| compound | case | method | remark | result |
|---|---|---|---|---|
| the Σ7 (321)[-111] symmetric tilt grain boundary in bcc Mo | pulled along its normal at 0 K with the lateral lattice held, 30-site bicrystal 2.7 Å across at its narrowest with boundaries 13 Å apart, 450 eV cutoff, strain counted from the clean bicrystal's length, tension positive | PBEsol | not fully relaxed | normal stress (at 15% strain) 15.9 GPa |
| Bi in place of Cu at a Σ5 symmetric tilt grain boundary in FCC Cu (boundary plane (210), tilt axis [001]) | one Bi atom per 0.14 nm² of boundary, pulled along its normal at 0 K with the lateral lattice held, 30-site bicrystal 3.6 Å across at its narrowest with boundaries 12 Å apart, strain counted from the clean bicrystal's length, tension positive | RPBE | not fully relaxed | normal stress (at 20.25% strain) 6.0 GPa; normal stress (at 21% strain) 4.8 GPa |